## zinc blende GeSi (space group #216), point defect Ni_Ge
HSE06 results
remark: unreliable, as a larger cell changes the relaxation energy greatly; this method missed its lab check on levels
average phonon energy for electron capture in charge state 0: 31 meV

## amorphous form of Ga2O3, Ga atom (bonded to 4 O; 3.69 Å from the defect) at an O vacancy holding one H (charge +1; as H on metal; the missing O was bonded to 3 Ga; nearest metals Ga at 1.8 Å, Ga at 2.0 Å, Ga at 2.3 Å, Ga at 3.1 Å and Ga at 3.2 Å)
r²SCAN results
remark: not checked against measurements; a learned potential made the glass; without the cell's charged background, about 0.2 eV higher per unit of positive charge; with the core hole its sign may differ
initial-state Ga 1s core-level shift (CLS) from the mean Ga binding energy in the defect-free film: -0.02 eV
Ga 1s binding energy shift in the initial-state approximation, relative to the same atom without the defect: -0.34 eV

## [Cu(H2O)4]⁺(aq) + C3H6NO2⁻(aq) ⇌ [Cu(C3H6NO2)(H2O)](aq) + 3 H2O, ligand, in any protonation state: L-alaninate
ωB97M-V/SMD//B3LYP-D4 with no outer waters results
remark: this method missed its lab check; the method's mean absolute error on like measurements is 8.1 log units
base-10 logarithm of the binding constant K at 25 °C: 12.0
standard Gibbs energy of reaction (ΔrG°) at 25 °C: -68.3 kJ/mol

## bare (001) surface of monoclinic HfO2, etch step *Hf + *OH + HBr(g) → *Hf-Br + H2O(g) (HBr turning OH into H2O; once the site has reacted with 1 HBr), 1.06 nm² supercell
r²SCAN+rVV10 results
remark: not checked against measurements; a higher saddle may lie on the way; a lower path may exist; the reference surface relaxed to a lower form; the saddle covers only a later part of the step; the saddle covers only part of the step; the surface is metastable, as it has a lower form
reverse barrier from the adsorbed products: 0.37 eV

## Hf(NMe2)4 adsorbed on TiN(111), with a full layer of O in the places of the next N, intact molecule, surface coverage 0.68 nm^-2
vdW-DF2 results
remark: not checked against measurements; an idealized termination; a bond of the surface opens
adsorbate binding energy Eb (more negative = stronger binding): -2.24 eV

## β-Si3N4(0001) with 6.0 Cl and 6.0 NH per nm², reaction aniline → NHPh* + H* (by N-H scission, opening one of the surface's Si-N bonds), 1.50 nm² cell
r²SCAN+rVV10 results
remark: not checked against measurements
ΔEr for forming the adsorbed products from the non-interacting reactants: 0.95 eV

## rs-Al0.67Sc0.33N with 16.7 cation% Y, unstressed, disorder represented by a single Al24Sc16Y8N48 quasirandom cell
r²SCAN results
remark: the same calculation in r2SCAN+rVV10 missed its lab check
energy relative to the wurtzite phase: 139.3 meV per formula unit

## interstitial H in amorphous InGaZnO4 (cooled at 270 K/ps), mean over sites, Fermi level at the conduction band minimum, against ½H2
DD-PBE0 results
remark: a learned potential made the glass; not checked against measurements; some of its traps are shallow in r2SCAN, and may ionise in a larger cell
formation energy at charge -1: -0.01 eV